Calculated properties

Ge4TeSe3 (Pmn21) by r²SCAN => powder d 588 pm/V, largest d with pump and harmonic polarised alike 1299 pm/V, Miller ratio 0.024 pm/V
ATH (P2_12_12_1, no. 19) by r²SCAN => powder d 0.13 pm/V, largest d with pump and harmonic polarised alike 0.18 pm/V, Miller ratio 0.027 pm/V
CdZn4O5 (I-4m2, no. 119) by r²SCAN => powder d 37.9 pm/V, largest d with pump and harmonic polarised alike 51.7 pm/V, Miller ratio 0.520 pm/V
Cu4TiSe4 (I-42m, no. 121) by r²SCAN => powder d 96.5 pm/V, largest d with pump and harmonic polarised alike 132 pm/V, Miller ratio 0.142 pm/V
Sr2Ga2SiO7 (P2_1, no. 4) by r²SCAN => powder d 0.23 pm/V, largest d with pump and harmonic polarised alike 0.40 pm/V, Miller ratio 0.029 pm/V
dialuminium titanium pentaoxide (Cmc2_1, no. 36) by r²SCAN => powder d 2.18 pm/V, largest d with pump and harmonic polarised alike 3.71 pm/V, Miller ratio 0.094 pm/V
Zn3GaB6PO12 (R3m, no. 160) by r²SCAN => powder d 0.65 pm/V, largest d with pump and harmonic polarised alike 0.99 pm/V, Miller ratio 0.042 pm/V
Y2MgSnO6 (R3, no. 146) by r²SCAN => powder d 1.12 pm/V, largest d with pump and harmonic polarised alike 1.66 pm/V, Miller ratio 0.051 pm/V
defect chalcopyrite zinc selenogallate by r²SCAN => powder d 30.3 pm/V, largest d with pump and harmonic polarised alike 41.4 pm/V, Miller ratio 0.161 pm/V
GaAl4Sb5 (Imm2, no. 44) by r²SCAN => powder d 76.1 pm/V, largest d with pump and harmonic polarised alike 107 pm/V, Miller ratio 0.078 pm/V
AgZnAsS3 (Cc, no. 9) by r²SCAN => powder d 18.1 pm/V, largest d with pump and harmonic polarised alike 23.4 pm/V, Miller ratio 0.070 pm/V
CsZn2(BO3)Cl2 (R32, no. 155) by r²SCAN => powder d 0.42 pm/V, largest d with pump and harmonic polarised alike 0.60 pm/V, Miller ratio 0.145 pm/V
Cu2ZnSiTe3S (Cm) by r²SCAN => powder d 101 pm/V, largest d with pump and harmonic polarised alike 175 pm/V, Miller ratio 0.142 pm/V
InAl2Sb3 (Cc) by r²SCAN => powder d 91.7 pm/V, largest d with pump and harmonic polarised alike 127 pm/V, Miller ratio 0.084 pm/V
ZnP4 (P41212) by r²SCAN => powder d 0.00 pm/V, largest d with pump and harmonic polarised alike 0.00 pm/V
Be2PN3 (Cmc2_1, no. 36) by r²SCAN => powder d 1.71 pm/V, largest d with pump and harmonic polarised alike 2.11 pm/V, Miller ratio 0.046 pm/V
SrNbO2N (Ima2) by r²SCAN => powder d 26.1 pm/V, largest d with pump and harmonic polarised alike 40.4 pm/V, Miller ratio 0.220 pm/V
Ca2InGaO5 (Cmc2_1, no. 36) by r²SCAN => powder d 1.40 pm/V, largest d with pump and harmonic polarised alike 2.44 pm/V, Miller ratio 0.069 pm/V
dilithium metasilicate (Cmc2_1, no. 36) by r²SCAN => powder d 0.29 pm/V, largest d with pump and harmonic polarised alike 0.67 pm/V, Miller ratio 0.077 pm/V
Sr6Sc2Al4O15 (C2) by r²SCAN => powder d 0.34 pm/V, largest d with pump and harmonic polarised alike 0.70 pm/V, Miller ratio 0.025 pm/V
Cu3NbSe3S (R3m) by r²SCAN => powder d 9.16 pm/V, largest d with pump and harmonic polarised alike 12.4 pm/V, Miller ratio 0.048 pm/V
Li6AsS5I (Cc) by r²SCAN => powder d 1.23 pm/V, largest d with pump and harmonic polarised alike 1.90 pm/V, Miller ratio 0.046 pm/V
Ag3(SeO4)F (P-43m, no. 215) by r²SCAN => powder d 7.78 pm/V, largest d with pump and harmonic polarised alike 10.6 pm/V, refractive index 1.998, Miller ratio 0.290 pm/V
Y6MgSi2S14 (P3) by r²SCAN => powder d 1.72 pm/V, largest d with pump and harmonic polarised alike 3.86 pm/V, Miller ratio 0.011 pm/V
anhydrous calcium tartrate (C222_1, no. 20) by r²SCAN => powder d 0.58 pm/V, largest d with pump and harmonic polarised alike 0.79 pm/V, Miller ratio 0.115 pm/V